Stillinger-Weber (force field) run on Cd₂SSe₃Zn₂ [#6] (remark: without LO-TO splitting) finished: highest zone-center phonon = 417 cm⁻¹
SevenNet-l3i5 (machine-learned potential) run on IrNi₂Si₄Ti [#6] (remark: without LO-TO splitting) finished: highest zone-center phonon = 445 cm⁻¹
PBE run on N₂SZr₂ [#164], +2.4% biaxial strain in the (11-20) plane (remark: without LO-TO splitting) finished: highest zone-center phonon = 563 cm⁻¹
r2SCAN run on InBAsSb [R3m] (remark: without LO-TO splitting) finished: highest zone-center phonon = 604 cm⁻¹
PBEsol run on GaInPSb [#160], -1% biaxial strain in the (0001) plane (remark: without LO-TO splitting) finished: highest zone-center phonon = 339 cm⁻¹
LDA run on Al₂GaP₃ [#156], on the lattice of InAl2P3 (remark: without LO-TO splitting) finished: highest zone-center phonon = 408 cm⁻¹
PBE run on Nb₂Se₅ [#65] (remark: without LO-TO splitting) finished: highest zone-center phonon = 232 cm⁻¹
PBEsol run on AsGaInP [#156], +1.2% biaxial strain in the (0001) plane (remark: without LO-TO splitting) finished: highest zone-center phonon = 313 cm⁻¹
PBEsol run on MoTe₂, free-standing 2D crystal, +4.8% uniaxial strain along a shortest lattice vector (remark: without LO-TO splitting) finished: highest zone-center phonon = 293 cm⁻¹
PBE run on Al₂InN₃ [#71], on the lattice of Sc2InN3 (remark: without LO-TO splitting) finished: highest zone-center phonon = 492 cm⁻¹
PET-OMat-S (machine-learned potential) run on AgK₅Se₃ [#189] (remark: without LO-TO splitting) finished: highest zone-center phonon = 160 cm⁻¹
GFN1-xTB (tight binding) run on Al₃InP₄ [#215] (remark: without LO-TO splitting) finished: highest zone-center phonon = 361 cm⁻¹